* SnS-type Janus monolayer SiGeSe₂ having Si–Se atoms on the top face and Ge–Se atoms on the bottom face, zigzag polar variant, lattice held at that of the polar form: r2SCAN+rVV10 (remark: not checked against measurements; the gap closes away from the polar form, so it's sensitive to the k-mesh) total energy with respect to the polar structure 872.02 meV per 4-atom cell
* an SnS-type monolayer of SiTe, in a form with the polar displacement along the diagonal, on its own relaxed lattice: PBEsol (remark: not checked against measurements; the gap closes away from the polar form, so it's sensitive to the k-mesh; the gap closes, so it's sensitive to the k-mesh) total energy with respect to the polar structure 8.26 meV per 4-atom cell
* an SnS-type monolayer of Sn2SSe (Sn and S above, Sn and Se below), in a form with no polar shift, on its own relaxed lattice: r2SCAN+rVV10 (remark: not checked against measurements) total energy with respect to the polar structure 63.32 meV per 4-atom cell
* an SnS-type monolayer of GeS, at -1% biaxial strain, in a form that is relaxed from a start with the two planes slid opposite ways, and the metals close together between the chalcogens, on the polar form's lattice: r2SCAN (remark: not checked against measurements) total energy with respect to the polar structure 84.97 meV per 4-atom cell
* an SnS-type monolayer of GeSe, at +1% biaxial strain, in a form that is relaxed from a start with the two planes slid opposite ways, and the metals close together between the chalcogens, on the polar form's lattice: r2SCAN (remark: not checked against measurements) total energy with respect to the polar structure -31.03 meV per 4-atom cell
* SnS-type Janus monolayer PbSnTe₂ having Sn–Te atoms on the top face and Pb–Te atoms on the bottom face, diagonal polar distortion, relaxed lattice parameters: r2SCAN+rVV10 (remark: not checked against measurements) total energy with respect to the polar structure 1.07 meV per 4-atom cell
* monolayer SnSiSeTe adopting the SnS structure, with Si and Te located above Sn and Se, in a form with the cell's two metals shifted opposite ways, on the polar form's lattice: r2SCAN (remark: not checked against measurements; the gap closes away from the polar form, so it's sensitive to the k-mesh) total energy with respect to the polar structure 171.19 meV per 4-atom cell
* monolayer Si₂SeTe in the SnS structure, Si and Se on top, Si and Te at the bottom, lowest-energy 2×2 search result, polar form's cell, space group P1: r2SCAN+rVV10 (remark: not checked against measurements; the gap closes away from the polar form, so it's sensitive to the k-mesh; only roughly relaxed, and may have returned to the polar or another known form) total energy with respect to the polar structure 74.00 meV per 4-atom cell
* monolayer Pb₂STe in the SnS structure, Pb and S on top, Pb and Te at the bottom, zero polar displacement, variable-cell relaxed: r2SCAN (remark: not checked against measurements) total energy with respect to the polar structure 69.46 meV per 4-atom cell